Compound & System & Theory & Remark & Surface stress f along the 5.21 Å cell axis (f > 0 for tension) [N/m] & Surface stress ⊥ 5.21 Å cell edge (+ tensile, − compressive) [N/m] & Absolute off-diagonal component of the surface stress tensor, with one axis along the 5.21 Å cell edge [N/m] \\
\hline
vacuum-separated Hf0.5Zr0.5O2 (110) slab containing 4 cation planes and constructed from the nonpolar orthorhombic structure (space group Pbcn) & indexed using lattice parameters 5.0, 5.7 and 5.2 Å, alternating planes of hafnium and zirconium, uptake of 3 H2O per 39 Å² cell on each face & r²SCAN+rVV10 & not checked against measurements; it may have no barrier to the lower form; only metastable & 0.69 & 1.06 & 0.12 \\